Simulation summary

Formula  Case  Theory  Remark  Result
Al diffusion along the coincidence interface of Cu(111) with bcc Ta(110)  surface cell ratio 14:10, misorientation 10.2°, Ta strain ε1 = 3.1%, ε2 = -2.7%  DFT-r2SCAN  this method missed its lab check; an idealized interface  energy of the substitutional Al above the most stable state of Al there 0.00 eV; energy of the pair of substitutional Al and a vacancy on Cu sites above the most stable state of Al there 0.46 eV
Al diffusion along the Σ3 (110) twist grain boundary in bcc Mo  -  RPBE  the same calculation in r2SCAN missed its lab check  energy of the substitutional Al above the most stable state of Al there 0.00 eV; energy of the pair of substitutional Al and a vacancy on Mo sites above the most stable state of Al there 2.19 eV